With CCSD(T)//ωB97X-D3(BJ), we obtain for the gas-phase dissociation Co(EtCp)H → Co(EtCp) + H (remark: not checked against measurements) a BDE at 0 K of 2.99 eV.

Calculations on Se on Si's site next to Te on Si's site in diamond cubic Si (Fd-3m) (net spin 1 μB at charge +1 and 0 μB at charge 0) with HSE06 (remark: depends on the cell's size; such values missed their lab check) yield an energy released on relaxing charge state +1 from the equilibrium geometry of charge state 0 to its own of 0.01 eV, a mean number of phonons emitted (Huang–Rhys factor) on relaxing in charge state +1 from the charge 0 geometry of 0.88, an effective phonon energy at charge +1, +1/0 configuration coordinate of 16 meV, an energy released on relaxing charge state 0 from the equilibrium geometry of charge state +1 to its own of 0.01 eV, a mean number of phonons emitted (Huang–Rhys factor) on relaxing in charge state 0 from the charge +1 geometry of 0.85 and an effective phonon energy at charge 0, +1/0 configuration coordinate of 16 meV.

With r2SCAN, we obtain for a Ga atom (bonded to 4 O; 3.36 Å from the defect) at an O vacancy (charge +2; the missing O was bonded to 3 Ga; nearest metals Ga at 1.7 Å, Ga at 2.3 Å, Ga at 2.3 Å, Ga at 3.4 Å and Ga at 3.6 Å) in amorphous In-Ga-Zn oxide (In:Ga:Zn = 1:4:1) (remark: not checked against measurements; a learned potential made the glass; without the cell's charged background, about 0.2 eV higher per unit of positive charge; with the core hole its sign may differ) an initial-state ΔBE(Ga 1s) vs. the Ga mean in the defect-free film of -0.01 eV and an initial-state chemical shift of the Ga 1s XPS binding energy from the same atom's defect-free value of 0.14 eV.

With HSE06 ΔSCF on r2SCAN+rVV10 geometries, we obtain for an F atom (in C4F6; bonded to C; F-C 1.36 Å; one of 4 alike) of reacted hexafluorobutadiene (inserted into a surface Si-O bond) on dehydrated a-SiO₂ (strained, exposed Si sites, 1.4 free OH nm⁻²) (coverage 0.69 per nm²) (remark: not checked against measurements; one small patch, and a learned potential made the glass; the surface is metastable, as it has a lower form; other products may be lower) a core-level F 1s binding-energy shift (relative to F bonded to C in gaseous C4F6, a weighted mean over 6 such atoms) of -1.11 eV.